DFT results

an O vacancy with added H near the interface of amorphous HfO2 on amorphous InGaZnO4, 0.0 Å into the amorphous HfO2 from interface 1 by DFT-r2SCAN (remark: one site in one model; shallow levels aren't counted; the passivant doesn't stay bonded at the defect; includes a wider rearrangement of the stack; its depth differs with its charge) -> stable charge state q for any EF in the a-InGaZnO4 gap 3 e
a-HfO2-coated a-SiO2, Hf atom (bonded to 6 O at 1.94 to 2.19 Å; 0.2 Å into the amorphous HfO2 from the interface) in a stack by HSE06 ΔSCF (remark: atoms' shifts narrowly missed their lab check; one small model of the interface; the frozen core made Hf's shifts 21% too large in test molecules) -> Hf 4f binding energy shift relative to the average inside the amorphous HfO2 -0.10 eV
InCl3 adsorbed on Ru(0001), with a full layer of H in fcc hollows, coverage 0.99 per nm², intact by r2SCAN+rVV10 -> d_min(In_ads-Ru_surf) 2.90 angstrom, largest change in In-Cl bond length on adsorption 0.067 angstrom
gas-phase dissociation Mo(tBu)F5⁺ (in loosely held pieces) → MoF5⁺ + tBu by ωB97M-V//ωB97X-D3(BJ) (remark: not checked against measurements) -> reaction energy for dissociation at 0 K 3.98 eV